Q: What does r2SCAN give for an extra Ag atom in amorphous La2Si2O7 (charge -1, mean over cells' lowest sites) (remark: this method missed its lab check; a learned potential made the glass)?
A: The distance from Ag to its nearest atom is 2.41 Å.

Q: What does r2SCAN give for an extra Ag atom in amorphous HfO2 (charge +2, mean over cells' lowest sites) (remark: this method missed its lab check; a learned potential made the glass; charge or spin leaves the guest in some cells)?
A: The distance from Ag to its nearest atom is 2.07 Å.

Q: What does r2SCAN give for Ag on Si's site at the 90° Shockley partial in Si (Fd-3m) (Burgers vector 1/6⟨112⟩, line along ⟨110⟩, glide plane (111), core structure: glide set, with the double-period reconstruction, one defect per 15.4 Å of line)?
A: The distance from Ag to its nearest atom (at the core, charge -1) is 2.39 Å, the Löwdin charge of Ag (at the core, charge -1) is 0.74 e, the distance of its best site from the core's centre (charge -1) is 0.9 Å and the excess Voronoi volume of its best site in the clean core (charge -1) is 2.3 %.